Computed values

With DFT-PBEsol, we obtain for PdAlSn [F-43m] a bulk modulus of 106 GPa.

Calculations on TiCuZnAl [Pmmm] with DFT-PBEsol (remark: without LO-TO splitting) yield a top zone-centre optical mode of 369 cm⁻¹.

Calculations on MgPtCuSn [F-43m] with DFT-HSE06 yield a bulk modulus of 117 GPa.

Calculations on LaZr2CoIr [Cmcm] with MACE-MPA-0 (machine-learned potential) (remark: without LO-TO splitting) yield a top zone-centre optical mode of 205 cm⁻¹.